Simulation summary

According to rev-vdW-DF2, ScInO₃ (Pmn2₁) (remark: doubtful: it includes the strain energy of another functional's geometry) has a mixing enthalpy with respect to Pnma Sc₂O₃ and Pnma In₂O₃ of 24.33 meV per atom.